DFT results

intermetallic NbRh [Pm-3m], at the lattice parameters of MnRh
functional: DFT (LDA)
remark: without LO-TO splitting
top optical phonon: 182 cm⁻¹

magnesium cadmium selenide (MgCdSe₂) [P-4m2]
functional: B3PW91
computed band gap: 2.63 eV

LiYSe2 [P-3m1]
functional: DFT-HSE06
lattice constant a: 3.997 Å
lattice constant c: 6.704 Å
density: 4.545 g/cm³
mean distance to the nearest neighbour: 2.851 Å

AlBr₂I [P-1]
functional: r2SCAN-L
computed smallest direct gap: 3.915 eV

Bi4As2S3 [P-3m1]
functional: DFT (LDA)
lowest optical phonon at the zone centre (negative if imaginary): 24.46 cm⁻¹

intermetallic CaLa₂Zn₃ [P4/mmm]
functional: HISS
computed band gap: 0.00 eV

silver iron oxide (AgFeO₂) [I-42d]
functional: PBEsol+SOC
net moment: 0.00 μB per atom

Li₂Ga₂SSe₃ [C2]
functional: DFT-r2SCAN
mean electron mass: 0.30 electron masses